First-principles data

Compound & Space group & Method & Remark & Result \\
\hline
CrAgAl2 & P4mm & DFT (r2SCAN) & - & largest site-resolved magnetic moment 3.03 Bohr magnetons; magnetization 0.00 T; Fermi-level spin polarization magnitude 2 % \\
DyMn4Si2 & P42/mnm & DFT (r2SCAN) & 4f moments left out & largest site-resolved magnetic moment 3.41 Bohr magnetons; magnetization 0.00 T; Fermi-level spin polarization magnitude 0.00 % \\
Ba3RuO5 & Pnnm & DFT (r2SCAN) & the magnetic order is undecided & largest site-resolved magnetic moment 1.08 Bohr magnetons; magnetization 0.00 T; Fermi-level spin polarization magnitude 0.00 %; min(E_non-FM) − EFM -5 meV per magnetic atom \\
CaNiScO4 & Pnma & r2SCAN+U & - & largest site-resolved magnetic moment 1.87 Bohr magnetons; magnetization 0.00 T; min(E_non-FM) − EFM -9 meV per magnetic atom \\
Co5AlSi2 & Immm & DFT-PBEsol & - & largest site-resolved magnetic moment 1.09 Bohr magnetons; magnetization 0.49 T; Fermi-level spin polarization magnitude 12 %; min(E_non-FM) − EFM 7 meV per magnetic atom \\
KCo2S2 & I4/mmm & DFT (r2SCAN) & the magnetic order is undecided & largest site-resolved magnetic moment 2.21 Bohr magnetons; magnetization 0.63 T; Fermi-level spin polarization magnitude 99 %; min(E_non-FM) − EFM -1 meV per magnetic atom \\
LaFeSnO5 & C2/m & r2SCAN+U+rVV10 & - & largest site-resolved magnetic moment 3.98 Bohr magnetons; magnetization 0.00 T; min(E_non-FM) − EFM -126 meV per magnetic atom \\
Mn7C & P2/m & DFT (r2SCAN) & - & largest site-resolved magnetic moment 4.08 Bohr magnetons; magnetization 0.05 T; Fermi-level spin polarization magnitude 0.00 % \\
NaLi2Cu3Ir2O12 & Pn-3 & r2SCAN+U & - & largest site-resolved magnetic moment 0.73 Bohr magnetons; magnetization 0.00 T; min(E_non-FM) − EFM -150 meV per magnetic atom \\
YCo3B2 & P6/mmm & DFT (r2SCAN) & - & largest site-resolved magnetic moment 0.62 Bohr magnetons; magnetization 0.00 T; Fermi-level spin polarization magnitude 0.00 %; min(E_non-FM) − EFM -16 meV per magnetic atom \\
CuAlO3 & Fddd & r2SCAN+U & - & largest site-resolved magnetic moment 0.96 Bohr magnetons; magnetization 0.00 T; min(E_non-FM) − EFM -9 meV per magnetic atom \\
KCoO2 & P4/nmm & hybrid DFT (HSE06) & - & largest site-resolved magnetic moment 2.76 Bohr magnetons; magnetization 0.00 T; min(E_non-FM) − EFM -100 meV per magnetic atom \\
CsBeVS3 & C2/m & DFT (r2SCAN) & the magnetic order is undecided & largest site-resolved magnetic moment 1.73 Bohr magnetons; magnetization 0.18 T; min(E_non-FM) − EFM 0.0 meV per magnetic atom \\
Sc7Si3 & R-3 & DFT (r2SCAN) & the magnetic order is undecided & largest site-resolved magnetic moment 0.31 Bohr magnetons; magnetization 0.00 T; Fermi-level spin polarization magnitude 0.00 %; min(E_non-FM) − EFM -1 meV per magnetic atom \\
AgV2O5 & Pnma & r2SCAN+U & - & largest site-resolved magnetic moment 0.66 Bohr magnetons; magnetization 0.00 T; min(E_non-FM) − EFM -4 meV per magnetic atom \\
Fe6Pd2N & Fm-3m & DFT (r2SCAN) & - & largest site-resolved magnetic moment 2.82 Bohr magnetons; magnetization 1.92 T; Fermi-level spin polarization magnitude 64 %; min(E_non-FM) − EFM 110.4 meV per magnetic atom \\
MnRhZnAl2 & I4mm & DFT (r2SCAN) & - & largest site-resolved magnetic moment 3.28 Bohr magnetons; magnetization 0.00 T; Fermi-level spin polarization magnitude 0.00 %; min(E_non-FM) − EFM -35 meV per magnetic atom \\
Ru2O5 & Pnma & DFT (r2SCAN) & - & largest site-resolved magnetic moment 1.00 Bohr magnetons; magnetization 0.00 T; Fermi-level spin polarization magnitude 0.00 %; min(E_non-FM) − EFM -110 meV per magnetic atom \\
HoMnPS & P4/nmm & r2SCAN+rVV10 & 4f moments left out & largest site-resolved magnetic moment 3.48 Bohr magnetons; magnetization 0.00 T; Fermi-level spin polarization magnitude 0.00 %; min(E_non-FM) − EFM -427 meV per magnetic atom \\
Li2Cu2O3 & P-1 & DFT (r2SCAN) & - & largest site-resolved magnetic moment 0.64 Bohr magnetons; magnetization 0.00 T; min(E_non-FM) − EFM -46 meV per magnetic atom \\
Ti3NbCo8Al4 & Pm-3m & DFT-PBEsol & - & largest site-resolved magnetic moment 0.69 Bohr magnetons; magnetization 0.30 T; Fermi-level spin polarization magnitude 78 %; min(E_non-FM) − EFM 19 meV per magnetic atom \\
Mn3CoNi2 & R32 & DFT (r2SCAN) & - & largest site-resolved magnetic moment 3.55 Bohr magnetons; magnetization 0.97 T; Fermi-level spin polarization magnitude 38 %; min(E_non-FM) − EFM -54 meV per magnetic atom \\
MnCoIr2 & P4/mmm & DFT (r2SCAN) & - & largest site-resolved magnetic moment 3.49 Bohr magnetons; magnetization 0.30 T; Fermi-level spin polarization magnitude 40 %; min(E_non-FM) − EFM -163 meV per magnetic atom \\
W2CrCu3 & P1 & DFT (r2SCAN) & - & largest site-resolved magnetic moment 3.03 Bohr magnetons; magnetization 0.04 T; Fermi-level spin polarization magnitude 3 % \\